formula; space group; case; method; remark; result; experimental value
D019 yttrium trialuminide; -; Si at the Al position, 1 in every 18 substituted; GGA-PBEsol; -; near-Fermi-level density of states (DOS, window half-width ≈ 0.4 eV) 0.302 states/eV per atom; -
ZrTi5Sn2; Pmm2; -; vdW-DF-cx; -; near-Fermi-level density of states (DOS, window half-width ≈ 0.4 eV) 1.111 states/eV per atom; -
AgSrO2; P4/mmm, No. 123; Au at the Ag position, 1 in every 8 substituted; HSE; doubtful: the cells may differ in a second way, such as a distortion that only some of them made, so their differences needn't come from the stated change; near-Fermi-level density of states (DOS, window half-width ≈ 0.4 eV) 0.050 states/eV per atom; -
TiHf2Te6; P-3m1, No. 164; I at the Te position (site 1 of 3), 1 in every 24 substituted; r²SCAN+D3(BJ); -; near-Fermi-level density of states (DOS, window half-width ≈ 0.4 eV) 0.361 states/eV per atom; -
Ru4Rh3Co5; P3m1; Pd substituting for Ru (site 1 of 4), 25% Pd; DFT-LDA; -; "near-Fermi-level density of states (DOS, window half-width ≈ 0.4 eV) 1.305 states/eV per atom; electron spin polarization in an energy window around E_F -3.40 %; total spin magnetic moment of the cell 7.307 μB; maximum atom-resolved spin moment 1.757 μB"; -
Y4Mg5Sr; P4/mmm, No. 123; -; r²SCAN+SOC; -; near-Fermi-level density of states (DOS, window half-width ≈ 0.4 eV) 0.936 states/eV per atom; -
RhNb; P4/mmm, No. 123; Pd at the Rh position, with 25% palladium; HSE; -; near-Fermi-level density of states (DOS, window half-width ≈ 0.4 eV) 0.659 states/eV per atom; -
tetrataenite (FeNi); -; -; BEEF-vdW; -; "near-Fermi-level density of states (DOS, window half-width ≈ 0.4 eV) 0.741 states/eV per atom; electron spin polarization in an energy window around E_F -37.67 %; maximum atom-resolved spin moment 2.597 μB"; Fe0.5Ni0.5 (alloy, Fm-3m): ordered moment = 2.54 μB (single crystal, for Fe, 300 K, disordered, neutron scattering)
2H-tantalum disulfide; -; Rh at the Ta position, 1 in every 8 substituted; vdW-DF3-opt1; doubtful: the cells may differ in a second way, such as a distortion that only some of them made, so their differences needn't come from the stated change; near-Fermi-level density of states (DOS, window half-width ≈ 0.4 eV) 0.406 states/eV per atom; -
Ti2NbRh3; P4/mmm; neutral Nb vacancy, 24-atom cell; rMS-RPBEl; -; near-Fermi-level density of states (DOS, window half-width ≈ 0.4 eV) 0.829 states/eV per atom; -
Sn4Au3AgLa2; P-4m2, No. 115; -; r²SCAN; -; near-Fermi-level density of states (DOS, window half-width ≈ 0.4 eV) 0.364 states/eV per atom; -
AuIrBa2; R3m, No. 160; -; optPBE-vdW; -; near-Fermi-level density of states (DOS, window half-width ≈ 0.4 eV) 0.756 states/eV per atom; -